Simulation summary

* stannite Cu2CdSnSe4 [I-42m], Na substituting for Cu, 1 in 8: r²SCANh computed ε(lowest unoccupied) − ε(highest occupied) 0.605 eV
* BaAg2BSe4 [I-42m], Al substituting for B, 1 in 4: r2SCAN meta-GGA ΔE_sub -2.0 eV